FeNbI6 (space group Cm) by r²SCAN+U -> computed Eg^dir 0.80 eV